{"formula": "monoclinic hafnium oxide", "case": "Ir at an interstitial site, total spin moment of 1 μB in the +2 charge state and 0 μB in the +1 charge state", "xc": "r2SCAN meta-GGA", "remark": "the host also self-traps holes; such energies were too low in their lab check", "vertical emission energy if radiative (hole capture at charge +1) [eV]": 0.75, "vertical photoionization energy (hole release from charge +2) [eV]": 2.56}